First-principles data

When Sn<sub>2</sub>Ni<sub>5</sub>Pt [I4/mmm] is calculated with SevenNet-l3i5 (machine-learned potential), the formation energy from the elements is -0.24 eV per atom.
When In2NbVO8 [P2] is calculated with WC, the formation energy from the elements is -2.22 eV per atom.
When Sr<sub>4</sub>BaN<sub>2</sub>Se<sub>2</sub> [C2/m] is calculated with r²SCAN, the formation energy from the elements is -1.35 eV per atom.
When SnGe<sub>2</sub>Te<sub>6</sub> [C2/c] is calculated with OFR2 (remark: doubtful: it includes the strain energy of another functional's geometry), the formation energy from the elements is 0.00 eV per atom.
When HgGePAs [I2<sub>1</sub>2<sub>1</sub>2<sub>1</sub>] is calculated with r2SCAN+SOC (remark: doubtful: it includes the strain energy of another functional's geometry), the formation energy from the elements is -0.03 eV per atom.
We ran LDA on Pb3Hg3S4Se2 [P3m1] (remark: doubtful: it includes the strain energy of another functional's geometry) and found that its formation energy from the elements is -0.24 eV per atom.
When Al<sub>6</sub>Pt<sub>4</sub>RhRu [I4/mmm] is calculated with HSE, the formation energy from the elements is -1.15 eV per atom.
We ran GGA-PBEsol on ordered FrTlI<sub>0.5</sub>Br<sub>1.5</sub> [Pm] and found that its formation energy from the elements is -1.29 eV per atom.
We ran r2SCAN+D3(BJ) on At2HLa [P63/mmc] and found that its formation energy from the elements is -1.53 eV per atom.
When H<sub>2</sub>Pb<sub>2</sub>Se<sub>2</sub>BrCl [Cm] is calculated with SCAN (remark: doubtful: it includes the strain energy of another functional's geometry), the formation energy from the elements is -0.58 eV per atom.
When LaSr<sub>2</sub>SbO<sub>6</sub> [C2/m] is calculated with r²SCAN, the formation energy from the elements is -2.84 eV per atom.
We ran GGA-PBEsol on AuPdYMg [F-43m] and found that its formation energy from the elements is -0.77 eV per atom.